Computed values

## monoclinic HfO2 [P2_1/c, monoclinic], complex of an O-site vacancy and a Mg substitutional on Hf, O sublattice position coordinated by 3 Hf atoms, mean separation 2.08 Å, total spin magnetization 0 μB (charge state 0), 1 μB (charge state -1), metastable state of the 0 defect
DFT (r2SCAN) results
remark: such barriers missed their lab check, and real ones can be far lower
classical electron capture barrier at charge 0 from the configuration coordinate diagram: 0.00 eV
Marcus barrier for electron capture in charge state 0: 0.00 eV

## rutile (TiO2), Cr substitutional on Ti, spin state with total moment 2 μB for defect charge 0 and 3 μB for defect charge -1
HISS results
remark: depends on the cell's size; such barriers missed their lab check, and real ones can be far lower
classical electron capture barrier at charge 0 from the configuration coordinate diagram: 0.60 eV
Marcus barrier for electron capture in charge state 0: 0.81 eV

## monoclinic ZrO2, Ti substitutional on Zr, spin state with total moment 2 μB for defect charge +2 and 1 μB for defect charge +1
HISS results
remark: the same atoms are lower as another defect; the host also self-traps holes; from an extrapolated curve; such barriers missed their lab check, and real ones can be far lower
classical barrier to hole trapping by the defect in charge state +1, from configuration-coordinate curves: 0.07 eV
nonradiative hole capture barrier in the Marcus approximation, charge state +1 before capture: 0.07 eV

## ZB GaAs, complex of an As-site vacancy and a B substitutional on Ga, total magnetic moment 1 μB for q = 0 and 0 μB for q = -1, metastable configuration at q = 0
DD-r2SCAN results
remark: the same atoms are lower as another defect; a lower electronic state was found; the pair isn't bound at some charges; one vibration describes it poorly; the carrier moves to other atoms on the way, and a lower barrier may exist; such barriers missed their lab check, and real ones can be far lower
classical barrier to hole trapping by the defect in charge state -1, from configuration-coordinate curves: 1.22 eV
nonradiative hole capture barrier in the Marcus approximation, charge state -1 before capture: 0.13 eV